{"compound": "orthorhombic Al2TaVN4", "space_group": "Pmmn, #59", "method": "a fit to the RPA's screening (on r²SCAN's bands)", "inverse range of the screening [Å⁻¹]": 1.51}
{"compound": "tetragonal GeTe2", "space_group": "I-42d, #122", "method": "r²SCAN+rVV10", "density [g/cm³]": 5.36, "energy above competing phases [meV/atom]": 25, "cohesive energy [eV/atom]": 3.04}
{"compound": "ScSbSe3", "space_group": "Fddd", "method": "r²SCAN+rVV10", "volume [Å³ per atom]": 26.3}
{"compound": "orthorhombic Ni4(Se2O7)(SeO4)3", "space_group": "Amm2, #38", "system": "(010) surface plane", "method": "r²SCAN+U+rVV10", "semilocal ionisation energy [eV]": 8.93, "semilocal electron affinity [eV]": 5.93}
{"compound": "cubic YScCu2", "space_group": "Fm-3m, #225", "method": "r2SCAN", "spin polarisation of the current, negative for the minority spin [%]": 0.00, "lowest plasma frequency of any direction [eV]": 4.93, "highest plasma frequency of any direction [eV]": 4.93, "resistivity times mean free path [10⁻¹⁶ Ω m²]": 11.4, "resistivity times mean free path, along the best axis [10⁻¹⁶ Ω m²]": 11.4, "resistivity times mean free path, along the worst axis [10⁻¹⁶ Ω m²]": 11.4}
{"compound": "rhombohedral CaMgSe2", "space_group": "R-3m, #166", "method": "r2SCAN", "net magnetic moment [μB per atom]": 0.00}
{"compound": "TaMoO4", "space_group": "P-1", "method": "HSE06", "calculated band gap [eV]": 2.47}
{"compound": "rhombohedral Mg7Br12", "space_group": "R-3, #148", "method": "r²SCAN+rVV10", "volume [Å³ per atom]": 26.2}
{"compound": "MgNi2O3(O2)", "space_group": "Cmcm", "method": "r2SCAN", "shear modulus [GPa]": 34, "Young's modulus [GPa]": 90}
{"compound": "ScW2B3", "space_group": "Cmcm", "system": "(113) surface", "method": "r2SCAN", "work function [eV]": 4.23}
{"compound": "tetragonal Ti2TaOs2Au2", "space_group": "I4/mmm, #139", "method": "r2SCAN", "formation energy [eV per atom]": -0.44}
{"compound": "trigonal LiPt3Cu", "space_group": "P3m1, #156", "method": "r2SCAN", "net magnetic moment [μB per atom]": 0.00}
{"compound": "hexagonal Mg3Pt", "space_group": "P6_3/mmc, #194", "system": "(11-20) surface plane", "method": "r2SCAN", "surface energy [J/m²]": 1.02}
{"compound": "Zr6Ni7Sn6", "space_group": "C222", "system": "(111) surface", "method": "r2SCAN", "surface energy [J/m²]": 1.90}
{"compound": "Cu3O", "space_group": "I-4m2", "method": "r2SCAN", "density [g/cm³]": 7.09, "energy above competing phases [meV/atom]": 133, "cohesive energy [eV/atom]": 3.88, "states at Fermi level [per eV per atom]": 0.18}
{"compound": "tetragonal Ca3LaFe8As8", "space_group": "P4/mmm, #123", "method": "r2SCAN", "volume [Å³ per atom]": 18.7}
{"compound": "Ir24Zn24B", "space_group": "Pm", "system": "slab: large", "method": "RPBE", "remark": "−1.49 eV on another face", "adsorption energy of Cl by RPBE [eV]": -0.83}
{"compound": "fischesserite Ag3AuSe2", "method": "r²SCAN+rVV10", "net magnetic moment [μB per atom]": 0.00}
{"compound": "spinel CdAl2S4", "system": "(311) surface plane, different surface termination", "method": "r2SCAN", "surface energy [J/m²]": 0.76}
{"compound": "FeB4O7", "space_group": "Cmcm", "method": "r²SCAN+U", "bulk modulus [GPa]": 229}
{"compound": "SrTh2ON2", "space_group": "I4/mmm", "method": "r2SCAN", "density [g/cm³]": 9.60, "energy above competing phases [meV/atom]": 81, "cohesive energy [eV/atom]": 6.41, "states at Fermi level [per eV per atom]": 0.25}
{"compound": "rhombohedral ZnHfO3", "space_group": "R-3c, #167", "system": "(10-14) surface plane", "method": "r2SCAN", "surface energy [J/m²]": 1.38}
{"compound": "orthorhombic RhSe2", "space_group": "Pnma, #62", "method": "r2SCAN", "formation energy [eV per atom]": -0.52}
{"compound": "triclinic Na2S2O7", "space_group": "P-1, #2", "system": "(010) surface plane", "method": "r2SCAN", "surface energy [J/m²]": 0.26}
{"compound": "tetragonal Li4CuGa2AsS8", "space_group": "P-42m, #111", "method": "r²SCAN+rVV10", "volume [Å³ per atom]": 19.2}
{"compound": "Ta2MoC3", "space_group": "P63/mmc", "system": "dilute O solute", "method": "r2SCAN", "heat of solution of O on C's site [eV]": -2.27, "heat of solution of O on C's site at saturation [eV]": 1.59, "change of volume by one atom of O on C's site [Å³]": 1.6}
{"compound": "triclinic NaZn5V5O17(SO4)", "space_group": "P1, #1", "method": "r²SCANh", "density [g/cm³]": 3.84, "energy above competing phases [meV/atom]": 37}
{"compound": "triclinic Mg13Cd7Zn14SnSe35", "space_group": "P1, #1", "method": "HSEsol", "calculated band gap with spin-orbit coupling [eV]": 1.32, "density [g/cm³]": 4.64, "energy above competing phases [meV/atom]": 39}
{"compound": "orthorhombic Tl3NbO4", "space_group": "Pmn2_1, #31", "system": "N_O center", "method": "r²SCAN+rVV10, against HSE06's band edges", "remark": "relaxed again to a b axis 10% shorter than its try's", "defect's donor level, below the conduction-band bottom [eV]": 1.95, "dopant acceptor level above the valence-band top [eV]": 0.62, "defect's deepest level, from the nearer band edge [eV]": 0.62}
{"compound": "tetragonal CaPt8Cu18Ag4Zn", "space_group": "P4/mmm, #123", "method": "r2SCAN", "formation energy [eV per atom]": -0.12}
{"compound": "orthorhombic Mg2ZnTe3", "space_group": "Cmc2_1, #36", "system": "(010) surface plane", "method": "r2SCAN", "surface energy [J/m²]": 0.32}
{"compound": "tetragonal LiB4", "space_group": "I4_1/amd, #141", "method": "r2SCAN", "net magnetic moment [μB per atom]": 0.00}